Simulation summary

Formula	Space group	Theory	Heat of formation [eV per atom]
WSb3(PO4)6	No. 146	r2SCAN+U	-2.13
intermetallic MgAl11	No. 191	r2SCAN	0.08